DFT results

TaRu3Co2 in P-6m2; r²SCAN; volume: 13.6 Å³ per atom